Formula; Symmetry; System; Functional; Remark; Result; lab value
nickel trialuminide (NiAl₃); #166; (112̄0)-oriented surface, film thickness 5.7 Å; PET-OMat-S (machine-learned potential); -; surface energy 1.21 J/m2; -
nickel (Ni); #225; (0 0 1)-oriented surface, film thickness 21.1 Å; GGA-PBEsol; -; work function 5.00 eV; work function = 5.22 eV ((001) face)
cobalt antimony sulfide (CoSbS); #198; S-site P, 1 of 16 replaced; GGA-PBE; doubtful: it includes the strain energy of another functional's geometry; substitution energy 0.60 eV; -
ThRhSi₃; #107; neutral Th self-interstitial, relative to the pure elements, supercell of 25 atoms; optB88-vdW; doubtful: it includes the strain energy of another functional's geometry; formation energy 7.52 eV; -
Li₆La₂C₂SeS; #8; -; r²SCAN; doubtful: it includes the strain energy of another functional's geometry; energy of mixing from Li3LaCS and Li3LaCSe in the P3m1 structure 2.754 meV/atom; -
PbSn3O4; Pmm2; sheet, 1 layer; HSE06@PBE; doubtful; ionization energy 5.93 eV; -
Cs₃La₃Si₂I₄; #9; La-site Ba (site 1 of 3), 1 of 6 replaced; GGA-PBEsol; doubtful; "net spin moment of the cell 0.000 μB; largest spin moment on one atom 0.000 μB"; -
Ga3AlAs3Sb; Pmm2; -; GGA-PBEsol; -; formation energy -0.27 eV/atom; -